Computed values

Formula	Symmetry	Theory	Remark	Enthalpy of formation [eV/atom]	observed
ordered ZnS0.5Se0.5	#122	MACE-MPA-0 (machine-learned potential)	-	-0.76	-
Ti2NiB2	#65	PBEsol	-	-0.82	-
CsSc2F7	#65	LDA	doubtful: it includes the strain energy of another functional's geometry	-4.00	-
Al2InB2As5	#8	PET-MAD-S 1.6 (machine-learned potential)	-	-0.17	-
Ba4As2ClBr	#10	SevenNet-l3i5 (machine-learned potential)	-	-1.70	-
Mg2BeHgZn2Te4S2	#1	PBEsol	-	-0.62	-
Rb3Na2I5	Immm	PBEsol	-	-1.53	-
K2ZnSe2	#72	r²SCAN	-	-1.23	-
Rb2ThCl4IBr	#8	PBEsol+SOC	doubtful: it includes the strain energy of another functional's geometry	-1.99	-
ordered Cs0.25K0.75H	#139	PET-OMat-S+D3(BJ) (machine-learned potential)	-	-0.25	-
BaLaZn2Si2	P-3m1	HSE06	-	-0.56	-
HfO2	Pca21	SCAN+rVV10	-	-3.95	HfO2 (phase not stated): formation enthalpy = -1113 kJ/mol (298 K)
Ta2VSi2Ge	#65	optPBE-vdW	-	-0.10	-
ordered Mg0.2Cd0.8O	#87	SevenNet-l3i5 (machine-learned potential)	-	-1.31	-
Sc4Zn3AgSn4	#44	HSE06	-	-0.48	-
GaAlSSe2	#9	LDA	-	-0.77	-